Calculated properties

[r²SCAN with HSE06 band edges] LaSi/AlAs(110) interface (remark: this method failed a lab check: a barrier's change between two contacts on one III–V crystal; this method failed a lab check: a barrier's change between two nitrides or other such compounds on Si or Ge): n-type Schottky barrier height = 1.25 eV, p-type Schottky barrier height = 0.745 eV
[r²SCAN+rVV10 with HSE06 band edges] fcc Pt(100) contact to cubic BaS(100) (remark: this method failed a lab check: a barrier's change between two metals on one substrate): n-type Schottky barrier height = 1.19 eV, p-type Schottky barrier height = 1.88 eV
[r²SCAN+rVV10 with HSE06 band edges] bcc Ta(110) contact to half-Heusler LiAlSi(110) (remark: this method failed a lab check: a barrier's change between two metals on one substrate): n-type Schottky barrier height = 0.211 eV, p-type Schottky barrier height = 0.253 eV
[r²SCAN+rVV10 with HSE06 band edges] monolayer PtSe2 on Cu(111) (remark: this method failed a lab check: a barrier's change between two contacts, against spectra): n-type Schottky barrier height = 0.908 eV, p-type Schottky barrier height = 0.833 eV
[r²SCAN+rVV10 with HSE06 band edges] ML WSSe (S side down) supported on NiSi2(110) (remark: this method failed a lab check: a barrier's change between two contacts, against spectra): n-type Schottky barrier height = 0.885 eV, p-type Schottky barrier height = 1.04 eV
[r²SCAN+rVV10 with HSE06 band edges] C40 TaGe2(10-10) contact to cubic ScF3(110) (remark: this method failed a lab check: a barrier's change between two metals on one substrate): n-type Schottky barrier height = 2.15 eV, p-type Schottky barrier height = 6.65 eV
[r²SCAN+rVV10 with HSE06 band edges] rock-salt PaAs(100) contact to SnSe(010) [Cmcm] (remark: this method failed a lab check: a barrier's change between two metals on one substrate): n-type Schottky barrier height = -0.245 eV, p-type Schottky barrier height = 0.735 eV
[r²SCAN+rVV10 with HSE06 band edges] tetragonal SrGa4(101) contact to chalcopyrite MgGeAs2(110), fit 2 (remark: this method failed a lab check: a barrier's change between two metals on one substrate): n-type Schottky barrier height = 0.866 eV, p-type Schottky barrier height = 0.647 eV
[r²SCAN+rVV10 with HSE06 band edges] bcc Li(100) contact to tetragonal NiSi3P4(102) (remark: this method failed a lab check: a barrier's change between two metals on one substrate): n-type Schottky barrier height = 0.513 eV, p-type Schottky barrier height = 0.399 eV
[r²SCAN+rVV10 with HSE06 band edges] Pt(001)–orthorhombic perovskite-type NaTaO3(120) interface: n-type Schottky barrier height = 1.26 eV
[r²SCAN+rVV10 with HSE06 band edges] ML HfSe2 supported on Os(0001) (remark: this method failed a lab check: a barrier's change between two contacts, against spectra): n-type Schottky barrier height = 0.306 eV, p-type Schottky barrier height = 0.830 eV
[r²SCAN+rVV10 with HSE06 band edges] monoclinic NbSb2(001) contact to SiC(111)B [F-43m], fit 2 (remark: this method failed a lab check: a barrier's change between two metals on one substrate): n-type Schottky barrier height = 0.586 eV, p-type Schottky barrier height = 1.64 eV
[r²SCAN+rVV10 with HSE06 band edges] fcc Al(110) contact to monoclinic V2Se9(110) (remark: this method failed a lab check: a barrier's change between two metals on one substrate): n-type Schottky barrier height = 0.723 eV, p-type Schottky barrier height = 0.811 eV
[r²SCAN with hybrid band edges] amorphous Al0.5Ta0.5O1.45N0.36 on 4H-SiC (remark: a learned potential made the glass; this method failed a lab check: barrier for electrons): conduction band lineup (insulator measured from the semiconductor) = 0.0110 eV
[r²SCAN+rVV10 with HSE06 band edges] tetragonal ZrSiSe(001) contact to cubic SrO(100) (remark: this method failed a lab check: a barrier's change between two metals on one substrate): n-type Schottky barrier height = 3.91 eV, p-type Schottky barrier height = 0.868 eV
[r²SCAN with HSE06 band edges] NiSi2/InGaAs2(001) interface (remark: this method failed a lab check: a barrier's change between two contacts on one III–V crystal; this method failed a lab check: a barrier's change between two nitrides or other such compounds on Si or Ge): n-type Schottky barrier height = -0.0210 eV, p-type Schottky barrier height = 0.540 eV
[r²SCAN+rVV10 with HSE06 band edges] P63/mmc Cr2AlC(0001) on P-3m1 Nd2O2S(0001) (remark: this method failed a lab check: a barrier's change between two metals on one substrate; 4f levels left out): n-type Schottky barrier height = 0.979 eV, p-type Schottky barrier height = 2.91 eV
[r²SCAN+rVV10 with HSE06 band edges] fcc Al(111) contact to palmierite-type Ba3V2O8(0001) (remark: this method failed a lab check: a barrier's change between two metals on one substrate): n-type Schottky barrier height = 0.531 eV, p-type Schottky barrier height = 4.81 eV
[r²SCAN+rVV10 with HSE06 band edges] fcc Au(100) contact to hexagonal YCuO2(11-20) (remark: this method failed a lab check: a barrier's change between two metals on one substrate): n-type Schottky barrier height = 2.68 eV, p-type Schottky barrier height = 1.25 eV
[r²SCAN with HSE06 band edges] Ru/InGaAs2(110) interface (remark: this method failed a lab check: a barrier's change between two contacts on one III–V crystal; this method failed a lab check: a barrier's change between two nitrides or other such compounds on Si or Ge): n-type Schottky barrier height = -0.437 eV, p-type Schottky barrier height = 0.956 eV
[r²SCAN+rVV10 with HSE06 band edges] D03 LaMg3(111) contact to cubic SiC2N4(111) (remark: this method failed a lab check: a barrier's change between two metals on one substrate): n-type Schottky barrier height = 1.56 eV, p-type Schottky barrier height = 4.01 eV
[r²SCAN+rVV10 with HSE06 band edges] ML ZrS3 supported on Hf(10-10) (remark: the sheet didn't stay whole; this method failed a lab check: a barrier's change between two contacts, against spectra): n-type Schottky barrier height = -0.308 eV, p-type Schottky barrier height = 2.33 eV
[r²SCAN+rVV10 with HSE06 band edges] orthorhombic CrB(010) contact to tetragonal AlInAs2(001) [zincblende (100)] (remark: this method failed a lab check: a barrier's change between two metals on one substrate): n-type Schottky barrier height = 0.708 eV, p-type Schottky barrier height = 0.690 eV
[r²SCAN+rVV10 with HSE06 band edges] monoclinic CoGe(110) contact to monoclinic ZrS3(001) (remark: this method failed a lab check: a barrier's change between two metals on one substrate): n-type Schottky barrier height = 0.225 eV, p-type Schottky barrier height = 1.74 eV
[r²SCAN with HSE06 band edges] Pd on CdS(10-10) (remark: this method failed a lab check: a barrier's change between two contacts on one III–V crystal; this method failed a lab check: a barrier's change between two nitrides or other such compounds on Si or Ge): n-type Schottky barrier height = 0.475 eV, p-type Schottky barrier height = 1.69 eV; vs lab value: Pd on CdS: Schottky barrier for electrons = 0.62 eV (300 K, n-type, chemically prepared surface, photoelectric)
[r²SCAN+rVV10 with HSE06 band edges] A15 Nb3Te(100) contact to tetragonal ZnGeP2(100) (remark: this method failed a lab check: a barrier's change between two metals on one substrate): n-type Schottky barrier height = 0.888 eV, p-type Schottky barrier height = 0.979 eV
[r²SCAN+rVV10 with HSE06 band edges] δ-NbN(100) contact to cubic CaSe(100) (remark: this method failed a lab check: a barrier's change between two metals on one substrate): n-type Schottky barrier height = 0.538 eV, p-type Schottky barrier height = 2.31 eV
[r²SCAN+rVV10 with HSE06 band edges] ML ZrS2 supported on HfTe2 (remark: this method failed a lab check: a barrier's change between two contacts, against spectra): n-type Schottky barrier height = 0.266 eV, p-type Schottky barrier height = 1.72 eV
[r²SCAN+rVV10 with HSE06 band edges] I4/mmm TaNi2(001) on R-3m BaGeF6(11-20) (remark: this method failed a lab check: a barrier's change between two metals on one substrate): n-type Schottky barrier height = 2.12 eV, p-type Schottky barrier height = 6.43 eV
[r²SCAN+rVV10 with HSE06 band edges] ML WS2 supported on Bi(01-12) (remark: this method failed a lab check: a barrier's change between two contacts, against spectra): n-type Schottky barrier height = 0.533 eV, p-type Schottky barrier height = 1.53 eV
[r²SCAN+rVV10 with HSE06 band edges] Mo(110) on Na2O(111) (antifluorite structure): n-type Schottky barrier height = 2.43 eV
[r²SCAN+rVV10 with HSE06 band edges] hexagonal V2AlC(0001) contact to tetragonal Ga2Te5(121) (remark: this method failed a lab check: a barrier's change between two metals on one substrate): n-type Schottky barrier height = 0.839 eV, p-type Schottky barrier height = 0.656 eV